First-principles data

bilayer of α-In2Se3-type In2Te3 (fourfold side down) sliding from AbBcA BaAcB to AbBcA CbBaC stacking, sites lettered from the bottom, anions in capitals; optB86b-vdW (remark: not checked against measurements; rough, as the gap is nearly or fully closed; a layer's own planes slip at some shifts, so it may keep its form only by symmetry; sensitive to the choice of valence shells; a change to the β form may be easier than sliding); sliding barrier (out of AbBcA CbBaC stacking): 31.03 meV per unit cell; sliding barrier per area (out of AbBcA CbBaC stacking): 1.906 meV/Å²; sliding barrier (out of AbBcA BaAcB stacking): 26.91 meV per unit cell
AbBcA BaCcB to AbBcA CbAaC sliding transition in a bilayer of α-In2Se3-type Al2Se3 with the fourfold sides outward, sites lettered from the bottom, anions in capitals; DFT (LDA) (remark: not checked against measurements; a change to the β form may be easier than sliding); sliding energy barrier: 14.10 meV per unit cell; activation energy per unit area for layer sliding: 1.182 meV/Å^2
bilayer of WSSe (S-W-Se from the bottom) on WSSe (Se-W-S from the bottom) sliding from AbA BcB to AbA CaC stacking, under a vertical pressure of 1 GPa, sites lettered from the bottom, anions in capitals; optB86b-vdW (remark: not checked against measurements; sensitive to the choice of valence shells); sliding energy barrier: 22.17 meV per unit cell; activation energy per unit area for layer sliding: 2.452 meV/Å^2; maximum interlayer shear stress: 664 MPa